Calculated properties

compound	space group	case	theory	remark	result	observed
orthorhombic yttrium chromite	-	(100) plane strained biaxially by +2%, remaining dimensions unchanged	DFT (PBE)	not the ground state	harmonic mean of the directional hole effective masses 2.626 m_e; largest single-site spin moment (m_max) 2.782 μB; strain energy per atom 10.35 meV/atom; average in-plane normal stress (+ tensile, − compressive) 7.456 GPa	unstrained YCrO3 (Pnma): ordered moment 2.96 μB (for Cr, 4.2 K)
CsNbO3	Amm2	-	DFT (PBEsol)	-	harmonic mean of the directional hole effective masses 2.281 m_e	-
ScBi2GaO6	R-3	-3% biaxial strain in the (0001) plane	DFT-LDA	-	harmonic mean of the directional hole effective masses 1.532 m_e	-
M'-type yttrium tantalate	-	under biaxial strain of -1.5% in the (100) plane	DFT-LDA	-	harmonic mean of the directional hole effective masses 1.753 m_e; strain energy per atom 5.064 meV/atom; average in-plane normal stress (+ tensile, − compressive) -4.672 GPa	-
Mg2CdZnS4	Pm	+0.75% biaxial strain in the (010) plane	DFT (PBEsol)	-	harmonic mean of the directional hole effective masses 0.446 m_e; strain energy per atom 0.679 meV/atom; average in-plane normal stress (+ tensile, − compressive) 0.769 GPa	-
Be₂F₆Zn	#21	-	r2SCAN meta-GGA	-	harmonic mean of the directional hole effective masses 3.817 m_e	-
Al₈As₁₀GaIn	#8	under biaxial strain of -1% in the (100) plane	DFT (PBE)	-	harmonic mean of the directional hole effective masses 0.224 m_e; strain energy per atom 2.038 meV/atom; average in-plane normal stress (+ tensile, − compressive) -1.367 GPa	-
O₉Pb₃Ti₂Zr	#25	under biaxial strain of -0.5% in the (001) plane	DFT (PBEsol)	doubtful	harmonic mean of the directional hole effective masses 0.505 m_e	-
NbO₆ScSn₂	#38	-	RPBE	-	harmonic mean of the directional hole effective masses 0.615 m_e	-
ZrSn4S8Se2	P3m1	+1.5% biaxial strain in the (0001) plane	r2SCAN+rVV10	-	harmonic mean of the directional hole effective masses 0.715 m_e	-
KLaO₆Zr₂	#25	-	DFT (PBEsol)	doubtful	harmonic mean of the directional hole effective masses 2.079 m_e	-
AlGaO₆Sc₂	#8	-	mBJ	doubtful	harmonic mean of the directional hole effective masses 2.304 m_e	-
Ga5AlN6	P3m1	+1% uniaxial strain along [11-20], other dimensions held	DFT (PBEsol)	-	harmonic mean of the directional hole effective masses 0.522 m_e; strain energy per atom 1.182 meV/atom; uniaxial stress σ (positive in tension) 3.494 GPa	-
emplectite BiCuS₂	-	under biaxial strain of +3.6% in the (001) plane	DFT (PBE)	doubtful: the gap is so narrow that the bands may be inverted	harmonic mean of the directional hole effective masses 1.856 m_e	-
Hf₃O₈Si	#12	(010) plane strained biaxially by +2%, remaining dimensions unchanged	DFT (PBE)	-	harmonic mean of the directional hole effective masses 2.548 m_e; average in-plane normal stress (+ tensile, − compressive) 8.063 GPa	-
MgS₄SeZn₄	#160	under biaxial strain of +0.75% in the (101̄0) plane	DFT (PBEsol)	-	harmonic mean of the directional hole effective masses 0.400 m_e; strain energy per atom 0.731 meV/atom; average in-plane normal stress (+ tensile, − compressive) 0.888 GPa	-
MgSe₃Te₃Zn₅	#156	+3.38% shear deformation between [112̄0] and [0001]	LAK	doubtful: the differences between the cells may be largely numerical noise or rounding	harmonic mean of the directional hole effective masses 0.323 m_e	-
Si₅Sn	#44	P = 0.5 GPa	optB86b-vdW	-	harmonic mean of the directional hole effective masses 0.192 m_e	-
ordered Ge₀.₅Si₀.₅P	#156	P = 0.5 GPa	DFT-LDA	doubtful	harmonic mean of the directional hole effective masses 0.431 m_e	-
MgO₈Sc₄Zn	#216	+1.2% [001] uniaxial strain	DFT (PBEsol)	-	harmonic mean of the directional hole effective masses 1.060 m_e; strain energy per atom 0.763 meV/atom; uniaxial stress σ (positive in tension) 1.878 GPa	-
K2NiF4-type O₄Sr₂Zr	-	under biaxial strain of -1.5% in the (001) plane	DFT (PBEsol)	-	harmonic mean of the directional hole effective masses 1.450 m_e; strain energy per atom 6.177 meV/atom; average in-plane normal stress (+ tensile, − compressive) -4.321 GPa	-
gold(I) bromide (AuBr)	#141	P = 2 GPa	AM05	-	harmonic mean of the directional hole effective masses 0.326 m_e	-
Ba₂O₆SnTi	#123	+4.5% [110] uniaxial strain	r2SCAN meta-GGA	doubtful	harmonic mean of the directional hole effective masses 1.175 m_e	-
Hf3TiO8	Cmmm	-	RPBE	doubtful	harmonic mean of the directional hole effective masses 0.712 m_e	-
GaLiMo₂O₈	#2	under biaxial strain of -3.6% in the (010) plane	r2SCAN meta-GGA	doubtful: two programs disagree under PBEsol	harmonic mean of the directional hole effective masses 5.154 m_e	-
Ge₂H₂O₃	#148	+0.75% shear deformation between [112̄0] and [11̄00]	rev-vdW-DF2	-	harmonic mean of the directional hole effective masses 2.679 m_e; strain energy per atom 0.011 meV/atom; τ 0.063 GPa	-
GeMgO₆SiZn	#146	under biaxial strain of -1.5% in the (0001) plane	DFT (PBEsol)	doubtful	harmonic mean of the directional hole effective masses 1.950 m_e	-
β-copper(I) tetraiodomercurate(II)	#121	-	GFN1-xTB (tight binding)	-	harmonic mean of the directional hole effective masses 1.343 m_e	-
cubic perovskite CsCdF3	Pm-3m	+3% biaxial strain in the (111) plane	DFT (PBE)	doubtful	harmonic mean of the directional hole effective masses 1.183 m_e	-
BaPbZr2O6	Cm	-	mBJ	doubtful	harmonic mean of the directional hole effective masses 1.918 m_e	-
vacancy-ordered double perovskite potassium hexachlorostannate	#225	-	DFT (PBE)	doubtful	harmonic mean of the directional hole effective masses 1.621 m_e	-
zinc tungstate (ZnWO₄)	#13	+1.5% shear deformation between [100] and [010]	DFT (PBEsol)	doubtful	harmonic mean of the directional hole effective masses 1.078 m_e	-